First-principles data

Formula, Space group, Case, Theory, Remark, Result
monoclinic (P21/c) ZrO2 with N on 1.56% of the anion sites and Cl on 1.56% of the anion sites, -, "stress-free, Zr32O62NCl cell", r²SCAN+rVV10, -, Zr effective coordination number 6.7; mean Zr bond length 2.146 Å; O effective coordination number 3.4; mean O bond length 2.147 Å; N effective coordination number 3.9; mean N bond length 2.104 Å
"indium gallium oxide (amorphous, 1 In per 5 Ga)", -, "In atom (with a share of the trapped electrons; neighbours O at 2.15, 2.17, 2.19 and 2.44 Å; H at 1.89 Å; nearest metal Ga at 2.66 Å; 1.74 Å from the defect) at an O vacancy holding one H (charge -1; as H on metal; the missing O was bonded to 1 In and 2 Ga; nearest metals Ga at 1.6 Å, In at 1.7 Å, Ga at 2.2 Å, Ga at 3.3 Å and In at 3.4 Å)", r²SCAN ΔSCF, "not checked against measurements; a learned potential made the glass; metals trap two of the electrons, and in HSE06 such forms are almost never as stable as charge +1; includes a lasting rearrangement of the glass; without the cell's charged background, about 0.2 eV higher per unit of positive charge", In 3d core-level shift (CLS) from the mean In binding energy in the pristine film -0.53 eV
the aqueous oxidation of the Ge-Ge bond of Ge(OGeH3)2(GeH3)-GeH3 (a cluster model of germanium under its native oxide) by HO2⁻, -, "3 further explicit waters, etchant at 1 mol/L, multistep oxidation", r²SCAN-D4/SMD//B3LYP-D4, this method missed its lab check; the change with temperature is unreliable; ωB97M-V's barriers for Ge and SiGe are far above those from measured etch rates, log10 of the reaction rate per bond in 1/s from the Eyring equation at 80 °C with 1 M etchant 7.1
alpha-Al2O3, -, "rhenium substitutional on aluminum, charge +1, spin 3/2, about C3 symmetry, nucleus: O with 4 Al at 1.82 to 1.98 Å, 3.85 Å from the atom with the most spin, mean of 3 alike", HSE06, -, ¹⁷O Fermi contact term -1.14 MHz; ¹⁷O anisotropic hfi parameter (A∥ − a)/2 -0.33 MHz; ¹⁷O quadrupolar coupling constant CQ 2.29 MHz; EFG asymmetry parameter η 0.44; net spin within the atom's Voronoi cell 0.003 electrons; l = 1 component of the spin population in the atom's PAW sphere 0.002 electrons
HfSiO4 (amorphous), -, "reaction Hf-O + CH3OH → Hf-OCH3 + H-O of one molecule with one Hf-O bond, a single typical 2.02 Å bond between the attacked Hf (bound to 6 O) and the leaving O (bound to 3 Hf, angles to the bond 113° and 147°)", r²SCAN+rVV10, "barely checked against measurements; a learned potential made the glass; other bonds change too; probably about 0.2 eV too low, to judge by coupled cluster on molecules; the search is unsure in glasses with a metal; the attacked bond doesn't fully break", energy of the transition state with respect to the separated reactants (free molecule and glass) 0.85 eV
surface reaction (CH3)2NNH2* → CH3N(CH2)NH2* + H* over Ru(0001) at a Me-amd coverage of 3.1 per nm², -, "1.59 nm² cell, Me-amd: N,N'-dimethylacetamidinate", harmonic transition-state theory on RPBE//rev-vdW-DF2, "any barrier to entering the layer is left out; may be too fast, as any rise to the separated fragments isn't counted", "log₁₀ of the reaction probability per gas-surface collision at 300 °C, without blocking by the layer -25.7"
reaction Mo(CH2CHCH2)4* + O* → Mo(CH2CHCH2)3(CH2CHCH)* + OH* on Mo(110) precovered with 9.1 O per nm², -, cell cross-section 1.75 nm^2, optB88-vdW//rev-vdW-DF2, the same calculation in rev-vdW-DF2 missed its lab check on clean surfaces' barriers; it binds differently on the clean surface; the clean surface's cell may differ in width, "change in transition-state energy from the clean surface, with both energies relative to the gas 1.64 eV"
splitting of the Si–Cl bond in Si(SiH3)3–Cl (a cluster mimicking Si after halogen-based etching) on reaction with HF under aqueous conditions, -, "6 additional explicit water molecules, 1 M etchant, associative mechanism", r²SCAN-D4/SMD//B3LYP-D4, this method missed its lab check, ΔG(separated reactants → reactant complex) at 25 °C 35.3 kJ/mol; G(adduct intermediate) − G(separated reactants) at 25 °C 8.0 kJ/mol; ΔG(separated reactants → product complex) at 25 °C -10.0 kJ/mol
Mo3Al, Pm-3n, "free-standing 1.42 nm thick (100) film, 11 atomic layers, both faces Al/Mo-terminated", PBEsol on rescaled r²SCAN geometries, -, DOS at EF 0.591 states/(eV atom)
"indium gallium oxide (amorphous, 3 In per 1 Ga)", -, metal atom (of those within 4 Å) whose 1s level changes most at an O vacancy (charge +2), r²SCAN, "such values missed their lab check, which had only other elements; a learned potential made the glass; some sites aren't minima in HSE06; some sites include a lasting rearrangement of the glass", average absolute ¹¹⁵In quadrupole coupling constant C_Q over 27 sites occupied by In 254 MHz; smallest absolute ¹¹⁵In quadrupole coupling constant C_Q among 27 sites where the atom is In 92 MHz; largest ¹¹⁵In NMR quadrupolar coupling magnitude C_Q among 27 sites where the atom in question is indium 458 MHz; 1σ spread in the magnitude of C_Q(¹¹⁵In) across 27 In sites 87 MHz; average magnitude of C_Q = e²qQ/h for ¹¹⁵In over the 6 sites with In–O coordination number 4 305 MHz; average magnitude of C_Q = e²qQ/h for ¹¹⁵In over the 16 sites with In–O coordination number 5 256 MHz
InAlP2, P-4m2, cobalt substitutional on indium, HSE06, -, "distance between Co and its nearest neighbor P in the 0 charge state 2.37 Å; Co displacement from the ideal lattice site, charge state 0 0.02 Å; distance between Co and its nearest neighbor P in the -1 charge state 2.37 Å; Co displacement from the ideal lattice site, charge state -1 0.01 Å"
Mg3CdTe4, P-43m, "germanium substitutional on magnesium, ordered phase of the alloy", r²SCAN+rVV10 with HSE06 band edges, a further charge may be stable, highest thermodynamically stable charge state 2 e; lowest stable charge state q 0.00 e
"Pca2₁ Hf0.5Zr0.5O2 with 3.12% Ba on cation sites, compensated by vacancies on 1.56% of O sites", -, "(111) film with εxx = εyy = +2% in the film plane, one Zr16Hf15BaO63 SQS supercell, homogeneous reversal, former spacer layers carrying the polarization afterwards and former polar layers acting as spacers", PBEsol, the same calculation in r2SCAN+rVV10 missed its lab check; another path to the same state is lower; real films switch at far lower fields, "intrinsic coercive field from the maximum slope of the switching path, forward 11.7 MV/cm; intrinsic coercive field from max. dE/dP along the path, backward switching 11.5 MV/cm"
"Pca2₁ ZrO2 with 6.25% Nd on cation sites, compensated by vacancies on 1.56% of O sites", -, "(111) film, -2% biaxial strain, Zr30Nd2O63 SQS cell, single domain, axis 1 = long axis, axis 3 ∥ P (fluorite reference)", LDA, not checked against measurements, elastic stiffness constant C11 303 GPa; elastic stiffness constant C22 420 GPa; elastic stiffness constant C33 399 GPa; elastic stiffness constant C23 156 GPa; elastic stiffness constant C13 121 GPa; elastic stiffness constant C12 179 GPa
near-interface carbon interstitial in Al2O3/4H-SiC(0001), -, "1.0 Å into the amorphous Al2O3 from interface 1, the Si face, (0001), of 4H-SiC against Al2O3, bonded to 1 O + 1 Si at charge +2, bonded to 1 Al + 1 H + 1 O + 1 Si at charge -2", HISS, one site in one model; includes a wider rearrangement of the stack; the same calculation in HSE06 missed its lab check, effective Hubbard correlation energy U of the defect at charge +1 0.33 eV
"Si0.5Ge0.5(100)-(2×1), with one F on each dimer atom", -, "etch step (*Ge)2(*GeF)SiF → the surface without it + SiF2(g) (SiF2 leaving, with its neighbour's F), Si site with initial d(Si–F) = 1.59 Å and d(Si–Ge) = 2.38, 2.39, 2.46 Å, 1.22 nm² supercell", rev-vdW-DF2//r²SCAN+rVV10, r2SCAN+rVV10 missed its lab check on desorption; for the first to leave a perfect terrace; one random arrangement of the alloy, ΔE_rxn including desorption of the products 2.05 eV
Ir(111) with one fcc-bound O atom per four top-layer Ir atoms (2×2 periodicity), -, "C atom (bonded to 3 H and C; one of 2 alike) of intact adsorbed HNEt2, 0.98 nm⁻² coverage", PBEsol ΔSCF on r²SCAN+rVV10 geometries, "its lab check passed, but had no case like this", "binding energy of the C 1s photoemission line (zero at the Fermi level, calibrated using one measured line) 284.36 eV"
gas-phase protolysis Ir(CH2CHCHCH2)Cp + HCOOH → Ir(CH2CHCHCH2)(HCOO) + CpH, -, -, ωB97X-D3(BJ), -, "interatomic distance R(Ir-O) of the newly created bond in the first product 2.15 Å; Mayer bond index for the Ir-O bond formed in the first product 0.81; first product's Hirshfeld charge on iridium 0.20 e; distance between the newly bonded H and C atoms in the second product 1.11 Å; H-C Mayer BO (bond formed, product 2) 0.92"
"interface of SiO2 on Si0.5Ge0.5(001) (strained to match Si) with a nearby Si dangling bond whose three back bonds go to Ge, O and Si", -, "0.7 Å into the Si0.5Ge0.5 from interface 2, total charge 0, reaction: Si• + H2O → Si-OH + H", HSE06, "one path at one site in one model; the bonds that change differ from those named; the released atom ends up bonded, not free; only one step of a longer route, starting from an intermediate; not checked against measurements", saddle-point energy relative to the neutral dangling bond and H2O at infinite separation 0.88 eV
non-crystalline HfO2 layer over a non-crystalline InGa3Zn2O8 underlayer, -, O atom (bonded to 3 Hf at 2.01 to 2.16 Å; 5.9 Å into the amorphous HfO2 from the interface) in a stack, HSE06 ΔSCF, atoms' shifts narrowly missed their lab check; one small model of the interface, ΔBE(O 1s) vs. the amorphous HfO2 interior mean 0.37 eV
gas-phase protolysis MoO2(acac)2 + N2H4 → MoO2(NH2NH)(acac) + Hacac, -, "Hacac: acetylacetone (enol), acac: acetylacetonate", PW6B95-D3(BJ)//ωB97X-D3(BJ), the same calculation in ωB97M-V missed its lab check on transition metals' reaction enthalpies, 298 K reaction enthalpy 45.4 kJ/mol
non-crystalline Hf0.5Zr0.5O2 layer over a non-crystalline SiO2 underlayer, -, "O atom (bonded to 1 H at 0.97 Å, 1 Si at 1.70 Å and 1 Hf at 2.21 Å; bonded to the added H; 0.9 Å into the amorphous SiO2 from the interface) at interstitial H (charge +1; 1.7 Å into the amorphous SiO2 from the interface) in a stack", PBEsol ΔSCF on HSE06 geometries, atoms' shifts narrowly missed their lab check; one small model of the interface, "ΔBE (O 1s, same atom, with defect minus without) 3.13 eV; initial-state term of ΔEB(O 1s) relative to the same atom in the defect-free model 2.40 eV; final-state contribution to the O 1s core-level shift relative to the same atom without the defect 0.73 eV"
5-atom Ti cluster on the β-Si3N4(10-10) surface terminated by 4.5 NH2 and 4.5 NH per nm², -, energetically preferred flat adsorption geometry, r²SCAN+rVV10, may include a change of the surface itself; the flat form isn't level, "shortest Ti-Ti bond length in the cluster 2.39 Å; nearest-neighbour distance to surface H 2.01 Å; net atomic charge summed over the cluster, Bader method 0.70 e; total Hirshfeld spin moment of the cluster 3.8 μB; cluster/support interaction energy with the isolated cluster kept at its adsorbed geometry (positive for attraction) 3.65 eV"
"Zn(C2H5)–acac bond cleavage in Zn(C2H5)(acac)*, leaving Zn(C2H5)* and acac*, on Pt(111)", -, acac: acetylacetonate, rev-vdW-DF2, this method puts whole depositions too far uphill; a bond is so stretched that an adsorbate may be little more than its pieces; a pose with a barely broken bond is lower, reaction energy at infinite separation of the adsorbed species 0.48 eV